Computed values

r2SCAN+SOC run on La2Pd6B (P-3m1) (remark: doubtful: it includes the strain energy of another functional's geometry) finished: E_f = -0.72 eV/atom
PBEsol run on K2TeI2Br2 (Fmmm) finished: E_f = -1.15 eV/atom
r2SCAN run on YScAlN3 (Cm) finished: E_f = -1.65 eV/atom
HSE06 run on Ti2SnN (P63/mmc) (remark: doubtful: it includes the strain energy of another functional's geometry) finished: E_f = -1.13 eV/atom
r2SCAN+SOC run on BaPd5Au7 (Imm2) (remark: doubtful: it includes the strain energy of another functional's geometry) finished: E_f = -0.26 eV/atom
HSE06 run on RuAl3 (P42/mnm) finished: E_f = -0.66 eV/atom
HSE06 run on Li3Lu3SeS5 (Cm) finished: E_f = -2.00 eV/atom
PET-OMAD-S (machine-learned potential) run on V2Mo13 (P-1) finished: E_f = -0.06 eV/atom